{"formula": "AlMnSi(001) surface", "sg": "P4/nmm", "case": "thickness t = 17.1 Å", "xc": "v2-sregTM", "work function [eV]": 4.76}
{"formula": "Sc2PdAg", "sg": "P4/mmm", "xc": "DFT (LDA)", "average DOS within approximately ±0.2 eV of the Fermi level [states/eV per atom]": 0.892, "Fermi velocity averaged over the Fermi surface [10⁵ m/s]": 4.313}
{"formula": "Au2Cu2Sn3Bi", "sg": "P3m1", "case": "(11-20) surface, 10.7 Å film", "xc": "hybrid DFT (HSE06)", "remark": "doubtful: it includes the strain energy of another functional's geometry", "surface energy γ [J m⁻²]": 0.67}
{"formula": "CdAt3", "sg": "C2", "case": "neutral At vacancy (site 2 of 4), 32-atom cell", "xc": "HLE17", "total spin magnetic moment of the cell [μB]": 1, "largest local spin magnetic moment μ_spin [μB]": 0.233}